unsupported ultrathin film of rutile-phase TiO$_2$ (P42/mnm) consisting of 6 cation planes parallel to (110), 2 × 1 lateral supercell, no passivation, Ba_Ti ×1 and V_O ×1 per 38 Å² cell, dopants in the mid-slab layers by r2SCAN on r2SCAN+rVV10 geometries (remark: not checked against measurements) → solution energy (taking up rock-salt BaO and giving off rutile TiO2) 0.996 eV per Ba, magnitude of the change in the vacuum-level step ΔE$_{vac}$ due to doping 0.66 eV
a free-standing (100) film of 6 cation layers cut from polar orthorhombic (Pca21) HfO2, polar axis c, 1×2 cell, bare, doped with 1 Ba for Hf and 1 O vacancy per 51 Å² cell, dopants in the outermost cation layer by PBEsol on r2SCAN+rVV10 geometries (remark: not checked against measurements; the doped film is only metastable) → doping energy per Ba atom, rock-salt BaO source and m-HfO$_2$ sink -1.309 eV per Ba, doping-induced shift of the dopant-side vacuum level relative to the far-side vacuum level -1.87 eV
isolated slab with 6 metal-atom layers built from bulk P21/c Hf$_{0.5}$Zr$_{0.5}$O$_2$ in the (001) orientation, Hf and Zr on alternating planes, 2×1 lateral cell, bare faces, 1 Ba_Hf + 1 V_O in each 53 Å² cell, dopants at the film centre by one-shot HSE06 on r2SCAN+rVV10 orbitals and geometries (remark: not checked against measurements) → doping energy per Ba atom, rock-salt BaO source and m-HfO$_2$ sink 1.673 eV per Ba